Calculated properties

SnSiO4 (I41md) was studied in GGA-PBEsol, where its orientationally averaged effective hole mass (harmonic average) equals 1.370 m₀.

A sheet of Sb2Te3 (R-3m) (2 layers) was studied in optB88-vdW, where its orientationally averaged effective hole mass (harmonic average) equals 0.214 m₀.

Within AM05, ZrSnO4 (Pmma) (remark: doubtful) is found to have an orientationally averaged effective hole mass (harmonic average) of 1.230 m₀.

ordered YTa0.5Nb0.5O4 (P2) was studied in GGA-PBE, where its orientationally averaged effective hole mass (harmonic average) equals 1.876 m₀.